Simulation summary

r2SCAN meta-GGA predicts that rhombohedral Ba2Pt6AsP (R-3m, no. 166) has a Ba 5p orbital occupancy per atom of 6.0, an occupied Ba 5p band centre relative to EF of -13.50 eV, a Pt 5d orbital occupancy per atom of 9.1, an occupied Pt 5d band centre relative to EF of -3.30 eV, an As 4s orbital occupancy per atom of 1.6 and an occupied As 4s band centre relative to EF of -12.63 eV.
r2SCAN meta-GGA predicts that rhombohedral Y2AsSe (R-3m, no. 166) has an atomic volume of 24.4 Å^3/atom.
HSE06 hybrid DFT predicts that monoclinic CaBeSiO4 (Cm, no. 8) has a calculated smallest direct gap of 6.22 eV and a calculated band-gap energy (incl. SOC) of 6.08 eV.
r2SCAN+rVV10 predicts that monoclinic Tl2AgTaS4 (P2_1/c, no. 14) has a Ta–S nearest-neighbor distance of 2.27 Å, an Ag–S nearest-neighbor distance of 2.55 Å and a Tl–S nearest-neighbor distance of 3.06 Å.